Calculated properties

Crystal  Functional  Remark  Result
Pmmn Ag3Sn(100) on I4/mcm CoSn2(100)  r²SCAN+rVV10  -  ideal work of separation 1.54 J m-2; closest atomic contact across the interface 2.76 Å; ΔΦ (Ag3Sn relative to CoSn2) 0.05 eV
Mo3W electrode on a-HfO2  DFT (r2SCAN)  a learned potential made the glass  Φ_m,vac (separated metal slab) 3.979 eV; work of adhesion W_ad for rigid separation 2.534 J m-2
Ir3Si(101) (I4/mcm)/SrPd5(0001) (P6/mmm) interface  r²SCAN+rVV10  -  ideal work of separation 3.88 J m-2; closest atomic contact across the interface 2.46 Å; ΔΦ (Ir3Si relative to SrPd5) 0.04 eV
YPt3/GaP(100) interface  r²SCAN with HSE06 band edges  this method failed its lab check  electron Schottky barrier 1.19 eV; hole Schottky barrier 1.05 eV